Calculated properties

Within r²SCAN+rVV10, monoclinic (P21/c) HfO₂ with Al on 6.25% and Gd on 6.25% of cation sites and compensating vacancies on 3.12% of O sites (no applied stress, one SQS realization with cell contents Hf₂₈Al₂Gd₂O₆₂) is found to have a mean atomic charge of Al from Bader analysis of 2.59 e, a mean atomic charge of Hf from Bader analysis of 2.71 e, a mean atomic charge of Gd from Bader analysis of 2.21 e and a mean atomic charge of O from Bader analysis of -1.38 e.

Within r²SCAN+rVV10, rock salt AlN with Be on 8.33% of the cation sites and Hf on 8.33% of the cation sites (stress-free, one quasi-random Al40Be4Hf4N48 cell) is found to have a mean atomic charge of Al from Bader analysis of 2.54 e, a mean atomic charge of Hf from Bader analysis of 2.40 e, a mean atomic charge of Be from Bader analysis of 1.74 e and a mean atomic charge of N from Bader analysis of -2.46 e.

Within r²SCAN+rVV10, AlN, layered hexagonal, buckling suppressed by constraint, cation-site dopants Li (12.5%) and Ta (12.5%) (no applied stress, one SQS realization with cell contents Al₃₆Li₆Ta₆N₄₈) is found to have a mean atomic charge of Al from Bader analysis of 2.52 e, a mean atomic charge of Ta from Bader analysis of 2.55 e, a mean atomic charge of Li from Bader analysis of 0.88 e and a mean atomic charge of N from Bader analysis of -2.32 e.

Within r²SCAN+rVV10, polar orthorhombic (Pca21) ZrO2 with Al on 3.12% of the cation sites and Cl on 1.56% of the anion sites (stress-free, one quasi-random Zr31AlO63Cl cell) is found to have a mean atomic charge of Al from Bader analysis of 2.58 e, a mean atomic charge of Zr from Bader analysis of 2.69 e, a mean atomic charge of O from Bader analysis of -1.35 e and a mean atomic charge of Cl from Bader analysis of -0.77 e.

cubic zinc-blende AlN with 16.7% of the cations substituted by In and 16.7% by Gd (no applied stress, one SQS realization with cell contents Al₃₂In₈Gd₈N₄₈) was studied in r²SCAN+rVV10, where its mean atomic charge of Al from Bader analysis equals 2.48 e, its mean atomic charge of Gd from Bader analysis equals 1.85 e, its mean atomic charge of In from Bader analysis equals 1.48 e and its mean atomic charge of N from Bader analysis equals -2.21 e.